First-principles data

Task: estimate the GGA-PBEsol result for orthorhombic CuRhRa (space group Imma, #74).
Answer: mean atomic volume 20 Å³ per atom

Q: What does r2SCAN+rVV10 give for a (010)-oriented surface of monoclinic BiCa4Sr12As3Te10 (space group Pm, #6)?
A: The specific surface energy is 0.8 J/m².

Q: What does r2SCAN+rVV10 give for a (103)-oriented surface of orthorhombic InLa3Te2 (space group Immm, #71)?
A: The specific surface energy is 0.7 J/m².

Task: estimate the GGA-PBEsol result for trigonal LaCa5Ge3 (space group P3m1, #156).
Answer: incompressibility 40 GPa

Q: What does r2SCAN+D4 give for rhombohedral Th3C2Bi2 (space group R-3m, #166)?
A: The formation energy from the elements is -0.4 eV atom⁻¹.

Task: estimate the a calculation of effective masses (r2SCAN on HSE06's structure, without spin-orbit coupling) result for orthorhombic Al2GaLiO2N2 (space group Pmc21, #26).
Answer: splitting between the spin-up and spin-down conduction band minima 0.00 eV, splitting between the lowest and next conduction bands at the conduction band minimum 2.07 eV, closest approach in energy of the top valence band to the next lower band around the VBM 0.13 eV, mh* along the lightest direction 0.41 m_e, abs(Ev↑ − Ev↓) 0.00 eV and splitting between the top two valence bands at the VBM 0.20 eV

Q: What does r2SCAN meta-GGA give for cubic Ga4Ni24FeGe3 (space group Pm-3m, #221)?
A: The mean atomic volume is 11 Å³ per atom.

Q: What does r2SCAN meta-GGA give for triclinic Hf15CaO31 (space group P1, #1)?
A: The mean atomic volume is 12 Å³ per atom.

Q: What does r2SCAN+rVV10 give for the (0001) surface of In2Se3 (space group P-3m1)?
A: The ionisation energy is 6.5 eV.

Task: estimate the r2SCAN+rVV10 result for tetragonal HgK2SiTe4 (space group I-42m, #121).
Answer: elastic shear modulus 12 GPa and tensile modulus 31 GPa

Task: estimate the r2SCAN meta-GGA result for orthorhombic Ga2Ir2Ge (space group Pbcn, #60).
Answer: formation energy from the elements -0.5 eV atom⁻¹

Q: What does r2SCAN+D4 give for a (010)-oriented surface of chalcostibite copper antimony disulphide?
A: The specific surface energy is 0.4 J/m².

Task: estimate the r2SCAN+rVV10 result for a (103)-oriented surface of tetragonal AlInMgS4 (space group P4122, #91).
Answer: specific surface energy 0.8 J/m²

Task: estimate the r2SCANh result for triclinic ReZn16P7N24 (space group P1, #1) (remark: the magnetic order is undecided).
Answer: largest atomic magnetic moment 0.64 Bohr magnetons and saturation magnetization 0.05 T

Q: What does r2SCAN+rVV10 give for trigonal LiAsTeO6 (space group P321, #150)?
A: The formation energy from the elements is -1.4 eV atom⁻¹.

Q: What does r2SCAN+rVV10 give for a (100)-oriented surface of tetragonal HfGe7Se16 (space group P-4, #81) (remark: perhaps lowered by a distortion)?
A: The specific surface energy is 0.6 J/m².